DFT results

Within DFT (r2SCAN), an O atom (neighbours Ga at 1.88 Å (which has 4 O), Ga at 1.90 Å (4 O), In at 2.12 Å (5 O); 2.72 Å from the defect) at an O vacancy (charge +1; the missing O was bonded to 2 In and 2 Ga; nearest metals In at 2.0 Å, Ga at 2.1 Å, Ga at 2.3 Å, In at 2.6 Å and Zn at 2.9 Å) in amorphous-phase InGaZnO4 (remark: a learned potential made the glass; it may ionize in a larger cell; this form is never the stable one in HSE06) is found to have a s-orbital spin population in the atom's PAW sphere of 0.014 electrons and a p-orbital spin population in the atom's PAW sphere of 0.065 electrons.